First-principles data

* gaseous GaH2Cl: PBE0-D3(BJ) r(Ga-H) between the central atom and the ligand 1.540 Å, r(Ga-Cl) between the central atom and the ligand 2.142 Å, IAO charge on the central Ga 0.64 e, Q_Bader of the central Ga 1.31 e
* gaseous GaH(AsH3)⁺, doublet, cation of: (arsine)hydridogallium: ωB97X-D3(BJ) gallium–hydrogen distance (centre to ligand) 1.575 Å, gallium–arsenic distance 2.572 Å, As–Ga–H valence angle 112 °
* gaseous [GaH2(NMe2)]2: PBE0-D3(BJ) r(Ga-H) between the central atom and the ligand 1.556 Å, r(Ga-N) between the central atom and the ligand 2.018 Å, IAO charge on the central Ga 0.52 e, Q_Bader of the central Ga 1.36 e, spacing between the two central atoms 2.888 Å
* metathesis reaction GaF₃ + AlH(CH₃)₂ → GaHF₂ + Al(CH₃)₂F in the gas phase: ωB97X-D3(BJ) length of the newly formed Ga–H bond in the first product 1.54 Å, Mayer bond order (MBO) of the newly formed Ga–H bond in the first product 0.97, charge on Ga in the first product from Hirshfeld population analysis 0.68 e, Al–F internuclear separation for the new bond in the second-listed product 1.67 Å, Mayer bond order (MBO) of the newly formed Al–F bond in the second product 1.06, q(Al) (Hirshfeld, second product) 0.65 e
* gaseous GaHF2, name: difluorohydridogallium: ωB97X-D3(BJ) gallium–hydrogen distance 1.533 Å, gallium–fluorine distance (centre to ligand) 1.745 Å, ∠F–Ga–F 112 °, F–Ga–H valence angle 124 °
* gaseous GaHF, name: fluorohydridogallium: ωB97X-D3(BJ) gallium–hydrogen distance 1.602 Å, gallium–fluorine distance 1.771 Å, F–Ga–H valence angle 114 °
* gaseous GaH2Et⁻, doublet, anion of: ethyldihydridogallium: ωB97X-D3(BJ) gallium–hydrogen distance (centre to ligand) 1.623 Å, gallium–carbon distance (centre to ligand) 2.040 Å, min ∠C-Ga-H 110 °, largest ∠C–Ga–H 112 °, ∠H–Ga–H 112 °
* gaseous GaHCl⁻, singlet, anion of: chlorohydridogallium: ωB97X-D3(BJ) gallium–hydrogen distance 1.709 Å, gallium–chlorine distance 2.393 Å, Cl–Ga–H valence angle 94 °
* gaseous GaHF⁻, singlet, anion of: fluorohydridogallium: ωB97X-D3(BJ) gallium–hydrogen distance 1.734 Å, gallium–fluorine distance 1.884 Å, F–Ga–H valence angle 95 °
* gaseous GaHBr2, name: dibromohydridogallium: ωB97X-D3(BJ) gallium–hydrogen distance 1.544 Å, gallium–bromine distance (centre to ligand) 2.264 Å, ∠Br–Ga–Br 116 °, Br–Ga–H valence angle 122 °
* gaseous GaH2(vinyl): PBE0-D3(BJ) r(Ga-H) between the central atom and the ligand 1.554 Å, r(Ga-C) between the central atom and the ligand 1.938 Å, IAO charge on the central Ga 0.58 e, Q_Bader of the central Ga 1.23 e
* gaseous GaH2(NMe2)⁺, doublet, cation of: (dimethylamido)dihydridogallium: ωB97X-D3(BJ) gallium–hydrogen distance (centre to ligand) 1.535 Å, gallium–nitrogen distance 2.008 Å, ∠H–Ga–H 144 °, H–Ga–N valence angle 108 °
* gaseous GaH2(OEt)⁺, doublet, cation of: ethoxodihydridogallium: ωB97X-D3(BJ) gallium–hydrogen distance (centre to ligand) 1.531 Å, gallium–oxygen distance 1.977 Å, ∠H–Ga–H 150 °, H–Ga–O valence angle 105 °
* gaseous GaH2(NiPr2)⁻, doublet, anion of: (diisopropylamido)dihydridogallium: ωB97X-D3(BJ) (remark: the ion is at best metastable) gallium–hydrogen distance (centre to ligand) 1.621 Å, gallium–nitrogen distance 1.934 Å, ∠H–Ga–H 115 °, min ∠H-Ga-N 106 °, largest ∠H–Ga–N 109 °
* gaseous GaH(OiPr), name: hydrido(isopropoxo)gallium: ωB97X-D3(BJ) gallium–hydrogen distance (centre to ligand) 1.599 Å, gallium–oxygen distance 1.795 Å, H–Ga–O valence angle 112 °
* gaseous [GaH2(SMe)]2: PBE0-D3(BJ) r(Ga-H) between the central atom and the ligand 1.549 Å, r(Ga-S) between the central atom and the ligand 2.380 Å, IAO charge on the central Ga 0.33 e, Q_Bader of the central Ga 1.21 e, spacing between the two central atoms 3.223 Å
* gaseous GaH2(NEtMe)⁻, doublet, anion of: (ethylmethylamido)dihydridogallium: ωB97X-D3(BJ) (remark: the ion is at best metastable) gallium–hydrogen distance (centre to ligand) 1.618 Å, gallium–nitrogen distance 1.933 Å, ∠H–Ga–H 115 °, min ∠H-Ga-N 107 °, largest ∠H–Ga–N 108 °
* gaseous GaH2(NHMe): PBE0-D3(BJ) r(Ga-H) between the central atom and the ligand 1.545 Å, r(Ga-N) between the central atom and the ligand 1.805 Å, IAO charge on the central Ga 0.60 e, Q_Bader of the central Ga 1.30 e
* gaseous GaHCl2, name: dichlorohydridogallium: ωB97X-D3(BJ) gallium–hydrogen distance 1.540 Å, gallium–chlorine distance (centre to ligand) 2.124 Å, ∠Cl–Ga–Cl 115 °, Cl–Ga–H valence angle 123 °
* gaseous GaH2(OtBu), name: (tert-butoxo)dihydridogallium: ωB97X-D3(BJ) gallium–hydrogen distance (centre to ligand) 1.557 Å, gallium–oxygen distance 1.782 Å, ∠H–Ga–H 127 °, min ∠H-Ga-O 113 °, largest ∠H–Ga–O 120 °
* gaseous GaH2(NEt2): PBE0-D3(BJ) r(Ga-H) between the central atom and the ligand 1.547 Å, r(Ga-N) between the central atom and the ligand 1.811 Å, IAO charge on the central Ga 0.56 e, Q_Bader of the central Ga 1.28 e
* gaseous GaH2(PH3)⁻, singlet, anion of: dihydrido(phosphine)gallium: ωB97X-D3(BJ) gallium–hydrogen distance (centre to ligand) 1.681 Å, gallium–phosphorus distance 2.547 Å, ∠H–Ga–H 98 °, min ∠H-Ga-P 88 °, largest ∠H–Ga–P 90 °
* gaseous GaH2(NH2)⁺, doublet, cation of: amidodihydridogallium: ωB97X-D3(BJ) gallium–hydrogen distance (centre to ligand) 1.532 Å, gallium–nitrogen distance 2.044 Å, ∠H–Ga–H 149 °, H–Ga–N valence angle 106 °
* gaseous GaH2Et, name: ethyldihydridogallium: ωB97X-D3(BJ) gallium–hydrogen distance (centre to ligand) 1.572 Å, gallium–carbon distance (centre to ligand) 1.970 Å, min ∠C-Ga-H 120 °, largest ∠C–Ga–H 121 °, ∠H–Ga–H 119 °